{"compound": "chalcopyrite CuInTe2", "system": "(110) surface plane, d_slab = 8.7 Å", "method": "DFT-LDA", "E_surf [J m⁻²]": 0.50}
{"compound": "Ti4Al2CN", "space_group": "P-3m1", "system": "(11-20) surface plane, d_slab = 6.1 Å", "method": "DFT (PBE)", "E_surf [J m⁻²]": 2.28}
{"compound": "Al5GaN6", "space_group": "P31m", "system": "(10-10) surface plane, d_slab = 14.1 Å", "method": "DFT (PBEsol)", "E_surf [J m⁻²]": 2.40}
{"compound": "NbPt2", "space_group": "Immm", "system": "(001) surface, 12.7 Å film", "method": "DFT (PBEsol)", "E_surf [J m⁻²]": 2.59}